Within r2SCAN meta-GGA, tetragonal PdTi2Hf2 (No. 139) (no spin) is found to have a crystallographic density Dx of 10.10 g/cm³, an energy of cohesion of 5.50 eV/atom and an electronic DOS g(EF) of 0.785 per eV per atom.
tetragonal Mo3Ta3C (No. 123) was studied in r2SCAN meta-GGA, where its crystallographic density Dx equals 13.08 g/cm³, its energy relative to the most stable decomposition products equals 174 meV atom⁻¹, its energy of cohesion equals 7.12 eV/atom and its electronic DOS g(EF) equals 0.52 per eV per atom.
Cu2FeSc3O7 (R3m) was studied in r2SCAN+U, where its crystallographic density Dx equals 4.48 g/cm³ and its energy relative to the most stable decomposition products equals 24 meV atom⁻¹.
triclinic SiBAsO6 (No. 1) was studied in r2SCAN+rVV10, where its crystallographic density Dx equals 3.59 g/cm³, its energy relative to the most stable decomposition products equals 43 meV atom⁻¹ and its energy of cohesion equals 5.69 eV/atom.
Within r2SCAN+U, monoclinic LaNi2O5N (No. 4) is found to have a crystallographic density Dx of 5.48 g/cm³ and an energy relative to the most stable decomposition products of 90 meV atom⁻¹.
monoclinic AlSbO3S (No. 5) was studied in r2SCAN+rVV10, where its crystallographic density Dx equals 3.57 g/cm³, its energy relative to the most stable decomposition products equals 52 meV atom⁻¹ and its energy of cohesion equals 5.02 eV/atom.
Within r2SCAN meta-GGA, monoclinic Re2BaO7 (No. 15) is found to have a crystallographic density Dx of 8.22 g/cm³, an energy relative to the most stable decomposition products of 70 meV atom⁻¹ and an energy of cohesion of 5.75 eV/atom.
Within r2SCAN meta-GGA, MnFeAs (P-62m) is found to have a crystallographic density Dx of 7.26 g/cm³, an energy relative to the most stable decomposition products of 91 meV atom⁻¹, an energy of cohesion of 3.79 eV/atom and an electronic DOS g(EF) of 0.40 per eV per atom.
Within r2SCAN+U, LaTbO3 (Pnma) (no spin) is found to have a crystallographic density Dx of 7.42 g/cm³.
monoclinic Pt4Zr3Th (No. 8) was studied in r2SCAN meta-GGA, where its crystallographic density Dx equals 13.05 g/cm³, its energy relative to the most stable decomposition products equals 38 meV atom⁻¹, its energy of cohesion equals 6.91 eV/atom and its electronic DOS g(EF) equals 0.51 per eV per atom.
Within r2SCAN meta-GGA, orthorhombic AlGe (No. 63) is found to have a crystallographic density Dx of 4.18 g/cm³, an energy relative to the most stable decomposition products of 22 meV atom⁻¹, an energy of cohesion of 3.71 eV/atom and an electronic DOS g(EF) of 0.20 per eV per atom.
tetragonal VO5As (No. 85) was studied in r2SCAN+rVV10, where its crystallographic density Dx equals 4.26 g/cm³, its energy relative to the most stable decomposition products equals -23 meV atom⁻¹ and its energy of cohesion equals 5.08 eV/atom.